{"formula": "nickel monoboride", "sg": "Cmcm, no. 63", "case": "substitutional copper on the nickel site (CuNi), 1 in 12", "xc": "GGA-PBEsol", "DOS within ~0.4 eV of E_F [states/eV per atom]": 0.323}
{"formula": "Ni3PtSi4", "sg": "Pm, no. 6", "case": "substitutional silver on the nickel site (AgNi) (site 2 of 3), 1 in 12", "xc": "LDA", "DOS within ~0.4 eV of E_F [states/eV per atom]": 0.308}